{"formula": "pristine Cu(111)", "case": "hydridodimethylaluminium adsorbed on a full inhibitor layer of butanethiol (bound by BuSH → C4H9S* + ½ H2; 6.1 per nm²), less one molecule per cell,, lateral cell area: 1.48 nm²", "xc": "optB88-vdW//r2SCAN+rVV10", "remark": "not checked against measurements", "molecular ΔE_ads (negative for binding) [eV]": -1.40}
{"formula": "pristine W(110)", "case": "reaction [C4H9S]* + MoOCl4 → Cl* + [C4H9S]MoOCl3* at a full inhibitor layer of butanethiol (bound by BuSH → C4H9S* + ½ H2; 6.1 per nm²), lateral cell area: 1.48 nm²", "xc": "rev-vdW-DF2//r2SCAN+rVV10", "remark": "not checked against measurements; from a constrained structure, not a true saddle; the top may be a constrained point on the way into the layer", "E_TS relative to the separated reactants [eV]": 1.63}
{"formula": "Si0.5Ge0.5(100) with Si–Ge dimers each carrying OH on the Si and H on the Ge, the OH alternating sides along the row", "case": "tetrakis(dimethylamido)hafnium adsorbed, lateral cell area: 1.22 nm²", "xc": "ωB97M-V//r2SCAN+rVV10", "remark": "not checked against measurements; one random arrangement of the alloy", "molecular ΔE_ads (negative for binding) [eV]": -1.21}
{"formula": "amorphous Al2O3 with 7.2 OH per nm²", "case": "reaction [C8H19O3P]* + Mo(CO)6 → [C8H19O3P]Mo(CO)5* + CO at a full inhibitor layer of octylphosphonic acid (bound by OctPO3H2 → OctPO3H2*; 4.5 per nm²), 1.11 nm² cell", "xc": "optB88-vdW//r2SCAN+rVV10", "remark": "not checked against measurements; from a constrained structure, not a true saddle; one patch of a glass that a learned potential made; the reference layer relaxed to a lower form; the slab has a lower form", "E_TS relative to the separated reactants [eV]": 4.58, "activation energy from the adsorbed state [eV]": 5.26}
{"formula": "product state of O-H* + CoCp2 → O-Co(C5H5)* + CpH on a-SiO2 at 4.1 OH nm⁻²", "case": "reaction Co(C5H5)* + H2 → CoH* + CpH, in-plane cell area 1.45 nm², pressure of the gas 10 Pa", "xc": "transition-state theory on optB88-vdW//r2SCAN+rVV10", "remark": "not checked against measurements; a spin crossing wasn't calculated; one patch of a glass that a learned potential made; the precursor's own reaction is doubtful; the slab has a lower form", "Arrhenius activation energy for reaction from the adsorbed state (250 °C) [eV]": 0.72, "log k (base 10, k in s⁻¹) for the surface reaction from the adsorbed state at 250 °C": 5.2, "log10(k_rev/s⁻¹) at 250 °C": 11.8, "log10(r_fwd / s⁻¹) per site at 250 °C, reverse reaction neglected": 1.6}
{"formula": "clean CoSi2(111) whose top three atomic planes are Si, Co and Si, in that order", "case": "reaction [C4H9S]* + MoCl5 → Cl* + [C4H9S]MoCl4 at a full inhibitor layer of butanethiol (bound by BuSH → C4H9S* + H*; 3.6 per nm²), in-plane cell area 1.10 nm², pressure of the gas 10 Pa", "xc": "transition-state theory on r2SCAN+rVV10", "remark": "not checked against measurements; each molecule is taken to wait as the bound ion; other bonds change too; the adsorbed precursor is ionized, so this holds only at about one per cell; with estimated vibrations", "log10 of net reaction events per site per second at 250 °C, disregarding competing reactions": -5.8, "log10 of net reaction events per site per second at 400 °C, disregarding competing reactions": -2.5, "log10 of net reaction events per site per second at 550 °C, disregarding competing reactions": -2.3}
{"formula": "clean TiN (100) facet", "case": "trihydrido(trimethylamine)aluminium adsorbed on a full inhibitor layer of butanethiol (bound by BuSH → C4H9S* + ½ H2; 5.6 per nm²), less one molecule per cell,, in-plane cell area 1.78 nm², pressure of the gas 10 Pa", "xc": "transition-state theory on r2SCAN+rVV10", "remark": "not checked against measurements; its electronic state is in doubt; the adsorbed precursor has a lower state, perhaps behind a barrier; the reference layer relaxed to a lower form; with estimated vibrations", "base-10 logarithm of the equilibrium fractional coverage of the intact adsorbate at 250 °C, without reactions": -9.7}
{"formula": "distorted cubic TaN(100), bare", "case": "full inhibitor layer of butylphosphonic acid (bound by BuPO3H2 → PC4H10O3* + ½ H2), lateral cell area 1.54 nm², 5.2 molecules per square nanometre", "xc": "r2SCAN+rVV10", "remark": "this method missed its lab check on layers' densities and losses; its electronic state is in doubt; r2SCAN+rVV10's magnetism here may be an artefact", "average energy change of the reaction per molecule [eV]": -4.25}
{"formula": "pristine Pt(111)", "case": "reaction [C5H4N]* + Hf(NMe2)4 → NMe2* + [C5H4N]Hf(NMe2)3* (Hf(NMe2)4 = tetrakis(dimethylamido)hafnium) at a full inhibitor layer of pyridine (bound by pyridine → C5H4N* + ½ H2; 4.2 per nm²), in-plane cell area 1.67 nm², pressure of the gas 10 Pa", "xc": "transition-state theory on rev-vdW-DF2//r2SCAN+rVV10", "remark": "not checked against measurements; from a constrained structure, not a true saddle; the final products' energy is unknown; with estimated vibrations", "log10 of net reaction events per site per second at 150 °C, disregarding competing reactions": -43.7, "log10 of net reaction events per site per second at 250 °C, disregarding competing reactions": -36.8, "log10 of net reaction events per site per second at 350 °C, disregarding competing reactions": -32.1}
{"formula": "a-Si3N4 with 4.3 NH2/nm² and 4.3 NH/nm²", "case": "reaction [C8H18O3P]* + Mo(CO)6 → [C8H18O3P]Mo(CO)5* + CO at a full inhibitor layer of octylphosphonic acid (bound by OctPO3H2 + NH2* → PC8H18O3* + NH3; 4.3 per nm²), less one molecule per cell,, in-plane cell area 1.16 nm², pressure of the gas 10 Pa", "xc": "transition-state theory on r2SCAN+rVV10", "remark": "not checked against measurements; its edge-sharing tetrahedra may be unusually reactive; one patch of a glass that a learned potential made; the reference layer relaxed to a lower form; the slab has a lower form; with estimated vibrations", "Arrhenius activation energy for reaction from the adsorbed state (250 °C) [eV]": 1.88, "log₁₀ of the Arrhenius prefactor for the surface reaction starting from the adsorbed state, in s⁻¹, at 250 °C": 12.2, "log k (base 10, k in s⁻¹) for the surface reaction from the adsorbed state at 250 °C": -5.8, "log10(k_rev/s⁻¹) at 250 °C": 5.2, "log10 of the reaction probability at 250 °C": -18.6}
{"formula": "a-HfO2 with an OH site density of 6.7 sites/nm²", "case": "reaction OH* + BuSH → SBu* + H2O (BuSH = butanethiol), lateral cell area: 1.19 nm²", "xc": "rev-vdW-DF2//r2SCAN+rVV10", "remark": "not checked against measurements; one patch of a glass that a learned potential made", "reaction energy before product desorption, relative to the separated reactants [eV]": -0.83, "overall energy change of reaction from isolated reactants to isolated products [eV]": -0.01, "energy of desorption of the volatile product [eV]": 0.82}
{"formula": "4H-SiC(0001), with one H on each top Si atom", "case": "methoxo(methyl)bis(methylcyclopentadienyl)hafnium adsorbed, 0.98 nm² cell", "xc": "optB88-vdW//r2SCAN+rVV10", "remark": "not checked against measurements; on the hexagonally stacked one of this polytype's two terraces", "molecular ΔE_ads (negative for binding) [eV]": -0.85}